Simulation summary

1. FePtSi₂ (001) (space group #4), 4.7 Å film: WC (remark: doubtful) E_vac − E_VBM 5.05 eV
2. 2H delafossite GaCuO₂, neutral vacant O site, 32-atom cell, from the pure elements: r2SCAN meta-GGA energy of formation 5.06 eV
3. LaCuOS (space group P4/nmm), (100) surface, 3.9 Å film: DFT (PBEsol) surface energy σ 0.84 J/m²
4. zinc orthosilicate (Zn₂SiO₄) (space group #122), neutral vacant O site, 28-atom cell: DFT (PBEsol) max. displacement of host atoms 0.342 Å
5. hexagonal chromium disilicide (0001), 10.5 Å film: r2SCAN meta-GGA mean nearest-neighbour distance 2.396 Å, slab thickness between the outermost nuclei 8.509 Å, smallest interatomic separation 2.334 Å
6. 1T-titanium(IV) selenide, two-dimensional (2D) nanosheet, 2 layers: DFT-LDA work function Φ 5.62 eV
7. moly disulfide (MoS₂), two-dimensional (2D) nanosheet: HSE06 hybrid DFT electron affinity (EA) 4.19 eV
8. PbSiGe₂ (112̄0) (space group #160), 4.2 Å film: DFT (PBEsol) surface energy σ 0.64 J/m²